Simulation summary

When PdFe2Co in P-6m2, hexagonal is calculated with DFT-PBE, the average vF is 2.292 10⁵ m/s, the electron spin polarization in an energy window around EF is -73.96 %, the largest local magnetic moment (spin contribution) is 2.704 μ_B, the Drude ħω_p (rms average over x, y and z) is 5.384 eV, the ωp (basal plane) is 5.805 eV and the Drude plasma energy ħω_p along the c axis is 4.424 eV.

When MgAg in R-3m, rhombohedral is calculated with DFT-PBEsol (remark: doubtful), the average vF is 10.76 10⁵ m/s.

We ran r2SCAN+rVV10 on PtTe2 in P-3m1 (-2% biaxial strain in the (10-10) plane) (remark: doubtful) and found that its average vF is 5.523 10⁵ m/s.

When CdCoO2 in R-3m, rhombohedral is calculated with DFT-PBE, the average vF is 0.956 10⁵ m/s, the electron spin polarization in an energy window around EF is -98.49 % and the largest local magnetic moment (spin contribution) is 2.585 μ_B.

We ran LAK on MgPd3 in Cmmm, orthorhombic (remark: doubtful) and found that its average vF is 4.336 10⁵ m/s.

We ran DFT-PBEsol on ZrN in P6_3/mmc, hexagonal (ε_[11-20] = -0.75%, uniaxial) (remark: doubtful) and found that its average vF is 4.810 10⁵ m/s.

We ran DFT-PBEsol on simple cubic Sn and found that its average vF is 13.35 10⁵ m/s.

When AuNiSeTe in R3m, rhombohedral (at p = 12 GPa) is calculated with DFT-PBE, the average vF is 6.497 10⁵ m/s.

We ran DFT-PBE on NiCu3 in R-3m, rhombohedral (remark: doubtful) and found that its average vF is 5.497 10⁵ m/s.

When TiCoCuAg in P4mm is calculated with DFT-PBEsol (remark: doubtful), the average vF is 2.316 10⁵ m/s.

When AuGaSe2 in P3m1 (at 3 GPa) is calculated with DFT-PBE (remark: doubtful), the average vF is 2.901 10⁵ m/s.

When LiIn in Pm-3m, cubic is calculated with DFT (LDA), the average vF is 12.49 10⁵ m/s and the relative energy vs. the Fd-3m polymorph is -6.46 meV atom⁻¹.

When YGa3 in Pm-3m (on the lattice of ScGa3) is calculated with DFT-PBEsol (remark: doubtful), the average vF is 7.060 10⁵ m/s.

We ran rev-vdW-DF2 on TaSiC2 in Pmm2 (remark: doubtful) and found that its average vF is 3.670 10⁵ m/s.

When YCd in Pm-3m, cubic is calculated with DFT-PBEsol, the average vF is 3.066 10⁵ m/s.

We ran DFT (r2SCAN) on Al (remark: doubtful) and found that its average vF is 14.84 10⁵ m/s.